First-principles data

compound	symmetry	system	functional	remark	formation energy per atom [eV/atom]	measured
GeSb4STe6	P-3m1	-	SCAN+rVV10	-	-0.12	-
Cs2ScRuO6	Fm-3m	-	DFT (PBEsol)	-	-1.73	-
Ti2InGa	P4/mmm	-	vdW-DF2	-	-0.13	-
LuAuP2	P4/nmm	-	optB86b-vdW	doubtful: it includes the strain energy of another functional's geometry	-0.67	-
Sc4PAsBi2	Imma	C2/m order with 46% unlike pairs	DFT (PBEsol)	-	-1.07	-
barium nickel oxide (Ba3Ni2O5)	Immm	-	DFT (PBEsol)	-	-1.93	-
RuNi3	Pm-3m	-	rSCAN	doubtful: it includes the strain energy of another functional's geometry	0.20	-
Y2NiZn intermetallic	P4/mmm	-	HSE06 hybrid DFT	-	-0.37	-
Pb2CdSnS4	R3m	-	HSE06 hybrid DFT	-	-0.50	-
Ta5Al2C3	R-3m	-	MS-PBEl	doubtful: it includes the strain energy of another functional's geometry	-0.55	-
CoNiSn intermetallic	F-43m	-	DFT (PBEsol)	not the ground state	0.13	-
Cu2AlGaSe4	I-4	-	DFT (PBEsol)	-	-0.53	-
tantalum rhenium selenide (Ta4ReSe10)	Cm	-	r2SCAN meta-GGA	doubtful: it includes the strain energy of another functional's geometry	-0.85	-
Y3ScGa4 intermetallic	Im-3m	-	PET-OMAD-S (machine-learned potential)	-	-0.63	-
ZnSiP2	Aem2	-	r2SCAN meta-GGA	-	-0.36	ZnSiP2 (I-42d): formation enthalpy -123.9 kJ/mol
GeSi5C2	Pm	-	DFT (PBEsol)	-	0.30	-
CdLa2MnO6	R-3	-	rVV10	-	-2.68	-
Fe4NiGa2	R-3m	-	DFT (PBEsol)	-	-0.20	-
ZnAl3AsTe4	P1	-	r2SCAN meta-GGA	-	-0.57	-
Ta2Pt intermetallic	I4/mcm	-	rVV10	-	-0.36	-
InB3P4	Cm	-	r2SCAN meta-GGA	-	0.02	-
Ti3MoSi2	P-3m1	-	DFT (PBEsol)	-	-0.63	-
La2PdAuAg4 intermetallic	P1	P1 order with 67% unlike pairs	HSE06 hybrid DFT	doubtful: it includes the strain energy of another functional's geometry	-0.43	-
Ti2SiPTe2	P-4m2	-	DFT-LDA	-	-0.80	-